crystal; system; functional; remark; wave number (harmonic) [cm^-1]
amorphous SiO2 with 4.1 OH per nm²; "gain peak (mostly the O-H stretch of weakly hydrogen-bonded OH bonded to Si) in the infrared difference spectrum (after less before, reacting groups only, field normal to the surface, 20 cm-1 line width) of the step O-H* + O-Ru(EtCp)* → (O)2Ru* + EtCpH (earlier: Ru(EtCp)(dmpd) binds at O-H and loses dmpd as Hdmpd; dmpd = 2,4-dimethylpentadienyl), 1.5 nm² cell"; r2SCAN+rVV10; "such values missed their lab check in r2SCAN+rVV10; one small patch, and a learned potential made the glass; the product may have lower forms"; 3794